Na₂Mg(CO₃)₂ [R-3, no. 148] was studied in GGA-PBE, where its theoretical density equals 2.64 g/cc, its energy relative to competing phases equals -11 meV/atom and its cohesive energy of the solid equals 5.34 eV atom⁻¹. Measurements on Na2Mg(CO3)2 (R-3) find a density of 2.729 g/cm³ (288 K). PO₂Cl₃ [P2₁, no. 4] was studied in r²SCAN+D4, where its theoretical density equals 2.21 g/cc and its energy relative to competing phases equals 177 meV/atom. Within r²SCAN+rVV10, NiIBr [Pnma] is found to have a theoretical density of 5.79 g/cc, an energy relative to competing phases of 51 meV/atom and a cohesive energy of the solid of 3.08 eV atom⁻¹. ScMnAl [Imma] was studied in r²SCAN, where its theoretical density equals 3.99 g/cc, its energy relative to competing phases equals 0 meV/atom, its cohesive energy of the solid equals 4.01 eV atom⁻¹ and its N(E_F) equals 0.76 per eV per atom. Hg₃AsS₄Cl [P6₃mc, no. 186] was studied in GGA-PBE, where its theoretical density equals 5.65 g/cc, its energy relative to competing phases equals 7 meV/atom and its cohesive energy of the solid equals 2.16 eV atom⁻¹. Within r²SCAN, NdMnNiGe2 [I-4m2] is found to have a theoretical density of 7.55 g/cc, an energy relative to competing phases of 4 meV/atom and a N(E_F) of 0.33 per eV per atom. Within r²SCAN+U, NaFe₂O₃ [P2, no. 3] is found to have a theoretical density of 4.78 g/cc and an energy relative to competing phases of 33 meV/atom. Within r²SCAN+U, FeCrO₄ (iron(II) chromate) [Cmmm, no. 65] is found to have a theoretical density of 4.86 g/cc and a N(E_F) of 0.07 per eV per atom.